Compound	Space group	System	Method	Remark	Mean C 1s BE shift vs. defect-free bulk in the initial-state approximation (2 atoms 2.6 Å from the defect centre, lower-valued of 2 groups at this distance) [eV]	Initial-state C 1s core-level binding energy shift relative to the pristine crystal, averaged over 2 atoms at 2.6 Å from the defect center (higher value of 2 inequivalent site types at that distance) [eV]	Initial-state C 1s core-level shift ΔE$_{B}$ with respect to the perfect crystal for the atom at 3.4 Å from the defect centre [eV]	Mean initial-state C 1s binding energy shift of 2 atoms at 3.9 Å from the defect centre, relative to the pristine crystal [eV]	Initial-state C 1s core-level shift ΔE$_{B}$ with respect to the perfect crystal for the atom at 4.5 Å from the defect centre [eV]
4H-SiC	P63mc	P on C's site next to interstitial F, 4H polytype, charge 0, on the C site with 4 Si at 1.88 to 1.90 Å	r2SCAN meta-GGA	such values missed their lab check	-0.32	-0.14	-0.48	0.16	-0.20